Simulation summary

HfSi2, slab model of the (0001) surface, ≈11-Å-thick layer / GGA-PBEsol / WF 3.60 eV
NbRu3Ge2 [#123], (110) slab, 10.6 Å slab / r2SCAN+D3(BJ)+SOC / WF 4.44 eV
NbPd2, slab model of the (110) surface, thickness ≈ 9 Å, Hf substituted for the outermost Nb / vdW-DF3-opt1 / WF 4.52 eV
Sc5Rh4Sn [#123], (110) slab, 8.9 Å slab / GGA-PBEsol / WF 3.94 eV